With harmonic transition-state theory on rev-vdW-DF2, we obtain for the reaction Ir(C2H4)2(Cp)* → Ir(C2H4)2* + (Cp)* on Ir(211) precovered with 7.7 O per nm² (1.82 nm² cell) (remark: this method missed its lab check on clean surfaces' barriers; the barrier may be too high, as the path starts above the reactants' lowest state; a lower path may have been missed; any barrier to entering the layer is left out; DFT didn't follow the whole path; may be too fast, as any rise to the separated fragments isn't counted) a decadic logarithm of the reactive sticking coefficient at 300 °C in the absence of blocking by the layer of -0.6.